HSE06 on r2SCAN geometries gives an O atom (bonded to 1 In and 2 Ga; 3.74 Å from the defect) at interstitial H (charge +1; as a hydroxyl; nearest metals Ga at 2.3 Å, Zn at 2.4 Å, Zn at 2.5 Å, Zn at 2.5 Å and Ga at 2.9 Å) in reduced-density amorphous InGaZnO<sub>4</sub> (ρ = 5.53 g cm⁻³) (remark: such values missed their lab check; a learned potential made the glass) an electric quadrupole coupling constant C_Q of the O-17 nucleus of 5.52 MHz.
LAK on r2SCAN geometries gives an O atom (bonded to 3 In and 1 Ga; 3.06 Å from the defect) at an O vacancy holding one H (charge -1; as H on metal; the missing O was bonded to 1 In and 2 Zn; nearest metals Zn at 1.8 Å, Zn at 2.0 Å, In at 2.1 Å, In at 3.3 Å and Ga at 3.4 Å) in amorphous In-Ga-Zn oxide (In:Ga:Zn = 3:1:2) (remark: such values missed their lab check; a learned potential made the glass; it may ionize in a larger cell; metals trap two of the electrons, and in HSE06 such forms are almost never as stable as charge +1) an electric quadrupole coupling constant C_Q of the O-17 nucleus of 2.83 MHz.
DFT-r2SCAN predicts that an O atom (bonded to 1 In, 1 Ga and 2 Zn; 2.93 Å from the defect) at an O vacancy holding one H (charge -1; as H on metal; the missing O was bonded to 1 In, 1 Ga and 2 Zn; nearest metals Ga at 1.9 Å, Zn at 2.1 Å, In at 2.4 Å, Zn at 2.6 Å and In at 3.3 Å) in amorphous In-Ga-Zn oxide (In:Ga:Zn = 1:1:4) (remark: such values missed their lab check; a learned potential made the glass; it may ionize in a larger cell; metals trap two of the electrons, and in HSE06 such forms are almost never as stable as charge +1) has an electric quadrupole coupling constant C_Q of the O-17 nucleus of -2.51 MHz and a quadrupolar asymmetry of 0.60.
HSE06 on r2SCAN geometries gives an O atom (bonded to 2 Ga and 1 Zn; 3.19 Å from the defect) at interstitial H (charge -1; as H on metal; nearest metals Zn at 1.6 Å, Ga at 1.7 Å, Ga at 3.0 Å, Ga at 3.1 Å and Ga at 3.6 Å) in a-GaZnO (Ga:Zn = 5:1) (remark: such values missed their lab check; a learned potential made the glass; usually not the lowest form at this charge) an electric quadrupole coupling constant C_Q of the O-17 nucleus of 6.10 MHz.
LAK on r2SCAN geometries predicts that an O atom (bonded to 2 Ga and 1 Zn at 1.84 to 2.01 Å) in a-GaZnO (Ga:Zn = 2:1) (melt-quench model no. 5, without defects) (remark: such values missed their lab check; a learned potential made the glass) has an electric quadrupole coupling constant C_Q of the O-17 nucleus of 5.71 MHz.
LAK on r2SCAN geometries predicts that an O atom (bonded to 1 In, 1 Ga and 2 Zn at 1.87 to 2.24 Å) in amorphous 2:1:3 indium-gallium-zinc oxide (melt-quench model no. 3, without defects) (remark: such values missed their lab check; a learned potential made the glass) has an electric quadrupole coupling constant C_Q of the O-17 nucleus of -2.75 MHz.
LAK on r2SCAN geometries predicts that an O atom (bonded to 1 Ga and 2 Zn; to 2 Ga and 2 Zn without the defect; 2.01 Å from the defect) at an O vacancy (charge +2; the missing O was bonded to 3 Zn; nearest metals Zn at 2.1 Å, Zn at 2.7 Å, Zn at 2.7 Å, Ga at 3.2 Å and Zn at 3.3 Å) in amorphous Ga-Zn oxide (Ga:Zn = 1:2) (remark: such values missed their lab check; a learned potential made the glass; includes a lasting rearrangement of the glass) has an electric quadrupole coupling constant C_Q of the O-17 nucleus of 5.09 MHz.
HSE06 on r2SCAN geometries predicts that an O atom (bonded to 2 Ga and 1 Zn; 2.60 Å from the defect) at an O vacancy with one H 2.5 Å away (charge -1; as H on metal; the missing O was bonded to 2 In, 1 Ga and 1 Zn; the metals nearest to the vacant site are In at 1.8 Å, In at 1.9 Å, Ga at 2.3 Å, Zn at 2.5 Å and Zn at 3.7 Å) in amorphous In-Ga-Zn oxide (In:Ga:Zn = 1:3:2) (remark: such values missed their lab check; a learned potential made the glass; metals trap two of the electrons, and in HSE06 such forms are almost never as stable as charge +1) has an electric quadrupole coupling constant C_Q of the O-17 nucleus of -4.79 MHz.
HSE06 on r2SCAN geometries gives an O atom (bonded to 3 Ga; 3.49 Å from the defect) at an O vacancy holding one H (charge +1; as H on metal; the missing O was bonded to 2 In and 2 Ga; nearest metals Ga at 1.9 Å, In at 2.1 Å, In at 2.3 Å, Ga at 2.5 Å and Ga at 3.7 Å) in a-InGaO (In:Ga = 1:2) (remark: such values missed their lab check; a learned potential made the glass; the structure isn't a minimum in HSE06) an electric quadrupole coupling constant C_Q of the O-17 nucleus of 6.38 MHz.
LAK on r2SCAN geometries gives an O atom (bonded to 3 In and 1 Ga; 3.66 Å from the defect) at interstitial H (charge +1; as a hydroxyl; nearest metals In at 2.3 Å, In at 2.6 Å, In at 2.7 Å, In at 2.7 Å and Ga at 3.0 Å) in amorphous In-Ga oxide (In:Ga = 2:1) (remark: such values missed their lab check; a learned potential made the glass; the sign means little, as η is near 1) an electric quadrupole coupling constant C_Q of the O-17 nucleus of -2.90 MHz.
r2SCAN with semicore states gives an O atom (bonded to 4 Zn at 1.93 to 2.15 Å) (the lower in coupling of 2 such) in a-GaZnO (Ga:Zn = 1:5) (melt-quench model no. 5, without defects) (remark: such values missed their lab check; a learned potential made the glass) an electric quadrupole coupling constant C_Q of the O-17 nucleus of -3.03 MHz.
DFT-r2SCAN gives an O atom (bonded to 4 Zn; 2.93 Å from the defect) at an O vacancy (charge 0; the missing O was bonded to 4 Zn; nearest metals Zn at 1.2 Å, Zn at 1.5 Å, Zn at 2.6 Å, Zn at 3.0 Å and Zn at 3.0 Å) in a-InZnO (In:Zn = 1:3) (remark: such values missed their lab check; a learned potential made the glass; it may ionize in a larger cell; includes a lasting rearrangement of the glass) an electric quadrupole coupling constant C_Q of the O-17 nucleus of -2.48 MHz and a quadrupolar asymmetry of 0.77.
LAK on r2SCAN geometries gives an O atom (bonded to 3 Ga at 1.84 to 1.95 Å) in amorphous Ga2O3 (defect-free, quenched sample 6) (remark: such values missed their lab check; a learned potential made the glass) an electric quadrupole coupling constant C_Q of the O-17 nucleus of 4.58 MHz.
HSE06 on r2SCAN geometries predicts that an O atom (neighbours In at 2.04 Å (which has 4 O), In at 2.10 Å (5 O), In at 2.34 Å (5 O), In at 2.47 Å (6 O); 2.39 Å from the defect) at an O vacancy (charge +2; the missing O was bonded to 3 In and 1 Zn; nearest metals In at 2.3 Å, In at 2.3 Å, In at 2.6 Å, Zn at 2.7 Å and In at 3.3 Å) in amorphous In-Zn oxide (In:Zn = 2:1) (remark: such values missed their lab check; a learned potential made the glass; includes a lasting rearrangement of the glass) has an electric quadrupole coupling constant C_Q of the O-17 nucleus of -2.40 MHz and a quadrupolar asymmetry of 0.15.
HSE06 on r2SCAN geometries predicts that an O atom (bonded to 2 In and 1 Ga; 2.76 Å from the defect) at an O vacancy holding one H (charge -1; as H on metal; the missing O was bonded to 3 Ga; nearest metals Ga at 1.7 Å, Ga at 1.8 Å, Ga at 2.2 Å, In at 3.2 Å and Ga at 3.4 Å) in a-InGaO (In:Ga = 1:5) (remark: such values missed their lab check; a learned potential made the glass; metals trap two of the electrons, and in HSE06 such forms are almost never as stable as charge +1) has an electric quadrupole coupling constant C_Q of the O-17 nucleus of 5.33 MHz.
LAK on r2SCAN geometries gives an O atom (bonded to 3 In and 1 Ga; 2.96 Å from the defect) at interstitial H (charge -1; as a hydroxyl; nearest metals Ga at 2.7 Å, Ga at 2.7 Å, In at 2.8 Å, In at 2.8 Å and Ga at 3.2 Å) in a-InGaO (In:Ga = 3:1) (remark: such values missed their lab check; a learned potential made the glass; metals trap two of the electrons, and in HSE06 such forms are almost never as stable as charge +1; includes a lasting rearrangement of the glass; the sign means little, as η is near 1) an electric quadrupole coupling constant C_Q of the O-17 nucleus of -1.85 MHz.
LAK on r2SCAN geometries gives an O atom (bonded to 1 In and 3 Zn; to 2 In and 2 Zn without the defect; 2.58 Å from the defect) at an O vacancy (charge +2; the missing O was bonded to 2 In and 2 Zn; nearest metals Zn at 2.3 Å, Zn at 2.3 Å, In at 2.7 Å, In at 3.0 Å and Zn at 3.0 Å) in a-InZnO (In:Zn = 1:2) (remark: such values missed their lab check; a learned potential made the glass) an electric quadrupole coupling constant C_Q of the O-17 nucleus of 1.64 MHz.
DFT-r2SCAN gives an O atom (bonded to 2 In and 2 Zn; 3.50 Å from the defect) at an O vacancy (charge +2; the missing O was bonded to 1 In, 1 Ga and 1 Zn; nearest metals Ga at 2.2 Å, In at 2.5 Å, Zn at 2.6 Å, In at 3.1 Å and Ga at 3.5 Å) in amorphous 3:2:1 indium-gallium-zinc oxide (remark: such values missed their lab check; a learned potential made the glass) an electric quadrupole coupling constant C_Q of the O-17 nucleus of 2.45 MHz and a quadrupolar asymmetry of 0.57.
DFT-r2SCAN gives an O atom (bonded to 1 In and 3 Zn; 3.13 Å from the defect) at an O vacancy (charge 0; the missing O was bonded to 4 In; nearest metals In at 1.4 Å, In at 2.0 Å, In at 2.4 Å, In at 2.5 Å and Zn at 3.3 Å) in a-InZnO (In:Zn = 1:1) (remark: such values missed their lab check; a learned potential made the glass) an electric quadrupole coupling constant C_Q of the O-17 nucleus of -1.52 MHz and a quadrupolar asymmetry of 0.24.
LAK on r2SCAN geometries gives an O atom (bonded to 4 In; 3.95 Å from the defect) at interstitial H (charge -1; as a hydroxyl; nearest metals Ga at 2.3 Å, Zn at 2.5 Å, In at 2.6 Å, Ga at 3.1 Å and In at 3.1 Å) in amorphous 2:3:1 indium-gallium-zinc oxide (remark: such values missed their lab check; a learned potential made the glass; metals trap two of the electrons, and in HSE06 such forms are almost never as stable as charge +1; includes a lasting rearrangement of the glass; the sign means little, as η is near 1) an electric quadrupole coupling constant C_Q of the O-17 nucleus of 3.20 MHz.
LAK on r2SCAN geometries gives an O atom (bonded to 3 In and 1 Zn; 2.95 Å from the defect) at an O vacancy holding two H (charge +2; as one H on metal and a hydroxyl; the missing O was bonded to 2 In and 2 Zn; nearest metals Zn at 1.8 Å, In at 2.4 Å, In at 2.4 Å, Zn at 2.8 Å and Zn at 3.6 Å) in a-InZnO (In:Zn = 1:5) (remark: such values missed their lab check; a learned potential made the glass) an electric quadrupole coupling constant C_Q of the O-17 nucleus of 2.24 MHz.
DFT-r2SCAN gives an O atom (bonded to 3 Ga; 2.80 Å from the defect) at an O vacancy holding one H (charge -1; as H on metal; the missing O was bonded to 1 Ga and 3 Zn; nearest metals Ga at 1.8 Å, Zn at 2.6 Å, Zn at 2.6 Å, Zn at 2.7 Å and Ga at 2.8 Å) in amorphous Ga-Zn oxide (Ga:Zn = 1:1) (remark: such values missed their lab check; a learned potential made the glass; metals trap two of the electrons; includes a lasting rearrangement of the glass) an electric quadrupole coupling constant C_Q of the O-17 nucleus of 5.82 MHz and a quadrupolar asymmetry of 0.34.
DFT-r2SCAN predicts that an O atom (bonded to 2 In and 1 Zn; 3.60 Å from the defect) at an O vacancy holding one H (charge -1; as H on metal; the missing O was bonded to 2 In, 1 Ga and 1 Zn; nearest metals Zn at 2.0 Å, Ga at 2.1 Å, In at 2.3 Å, In at 2.5 Å and In at 3.2 Å) in amorphous 3:1:1 indium-gallium-zinc oxide (remark: such values missed their lab check; a learned potential made the glass; it may ionize in a larger cell; metals trap two of the electrons, and in HSE06 such forms are almost never as stable as charge +1; the sign means little, as η is near 1) has an electric quadrupole coupling constant C_Q of the O-17 nucleus of 2.52 MHz and a quadrupolar asymmetry of 0.94.
LAK on r2SCAN geometries gives an O atom (bonded to 1 In, 1 Ga and 1 Zn; 3.11 Å from the defect) at an O vacancy with one H 2.4 Å away (charge -1; as H on metal; the missing O was bonded to 2 In, 1 Ga and 1 Zn; the metals nearest to the vacant site are In at 1.7 Å, Ga at 1.9 Å, Zn at 2.3 Å, In at 2.6 Å and Zn at 3.4 Å) in amorphous In-Ga-Zn oxide (In:Ga:Zn = 1:3:6) (remark: such values missed their lab check; a learned potential made the glass; it may ionize in a larger cell; metals trap two of the electrons, and in HSE06 such forms are almost never as stable as charge +1) an electric quadrupole coupling constant C_Q of the O-17 nucleus of 4.55 MHz.
DFT-r2SCAN predicts that an O atom (bonded to 2 Ga and 1 Zn; 3.19 Å from the defect) at an O vacancy (charge +2; the missing O was bonded to 1 In and 2 Ga; nearest metals Ga at 2.1 Å, Ga at 2.3 Å, In at 3.2 Å, In at 3.4 Å and Ga at 3.5 Å) in amorphous 1:2:1 indium-gallium-zinc oxide (remark: such values missed their lab check; a learned potential made the glass; the structure isn't a minimum in HSE06; includes a lasting rearrangement of the glass) has an electric quadrupole coupling constant C_Q of the O-17 nucleus of 6.07 MHz and a quadrupolar asymmetry of 0.49.
r2SCAN with semicore states predicts that an O atom (bonded to 1 In and 2 Ga at 1.85 to 2.14 Å) in amorphous 5:1:6 indium-gallium-zinc oxide (melt-quench model no. 5, without defects) (remark: such values missed their lab check; a learned potential made the glass) has an electric quadrupole coupling constant C_Q of the O-17 nucleus of 4.36 MHz.
HSE06 on r2SCAN geometries predicts that an O atom (bonded to 1 In and 2 Ga; to 2 In and 1 Ga without the defect; 2.58 Å from the defect) at an O vacancy holding two H (charge 0; as two H on metals; the missing O was bonded to 3 Ga; nearest metals Ga at 2.1 Å, Ga at 2.3 Å, Ga at 2.9 Å, Zn at 3.0 Å and Ga at 3.2 Å) in amorphous 1:4:1 indium-gallium-zinc oxide (remark: such values missed their lab check; a learned potential made the glass; includes a lasting rearrangement of the glass) has an electric quadrupole coupling constant C_Q of the O-17 nucleus of 3.58 MHz.
DFT-r2SCAN predicts that an O atom (bonded to 4 In; to 3 In without the defect; 2.37 Å from the defect) at interstitial H (charge -1; as H on metal; nearest metals In at 1.8 Å, In at 2.0 Å, In at 2.9 Å, In at 3.1 Å and In at 3.1 Å) in In<sub>2</sub>O<sub>3</sub> with an amorphous structure (remark: such values missed their lab check; a learned potential made the glass; usually not the lowest form at this charge; includes a lasting rearrangement of the glass) has an electric quadrupole coupling constant C_Q of the O-17 nucleus of 3.62 MHz and a quadrupolar asymmetry of 0.53.